{"compound": "Mo2Cu", "space_group": "I4/mmm", "method": "r2SCAN", "calculated E_gap [eV]": 0.00}
{"compound": "Ti2Mo", "space_group": "C2/m", "method": "PBEsol+DMFT", "calculated E_gap [eV]": 0.00}
{"compound": "HfZrO4 (hafnium zirconate)", "space_group": "Pmn21, #31", "system": "+3% strain along [100], no Poisson relaxation", "method": "DD-r2SCANH", "calculated E_gap [eV]": 5.40}
{"compound": "InAl2Se3", "space_group": "C2/m", "method": "LDA", "calculated E_gap [eV]": 1.26}
{"compound": "TiN (titanium(III) nitride)", "space_group": "P-62m, #189", "experimental value": "TiN (phase not stated): band gap = 0 eV (metallic, no gap)", "method": "HISS", "calculated E_gap [eV]": 0.00}
{"compound": "Zn6SSe5", "space_group": "P3m1, #156", "method": "AM05", "calculated E_gap [eV]": 1.48}
{"compound": "rhombohedral C3S", "space_group": "R3m, #160", "method": "M06-2X", "calculated E_gap [eV]": 7.07}
{"compound": "KHS (potassium sulfhydrate)", "space_group": "P21/m, #11", "system": "under biaxial strain of +2.4% in the (001) plane", "method": "PBEsol", "calculated E_gap [eV]": 3.11}